YPSe4 (space group P-1) by r2SCAN+rVV10 => mean atomic volume 27.0 Å³/atom
Y6ScS8 (space group Fm-3m) by r2SCAN => ΔHf -2.33 eV per atom
PtGaSnIrS2 (100) surface (space group P21) by r2SCAN => ionization potential (IP) 5.40 eV
4H-Ge (10-10) surface by r2SCAN => electron work function 4.70 eV [experiment: Ge (diamond, Fd-3m): work function 5 eV]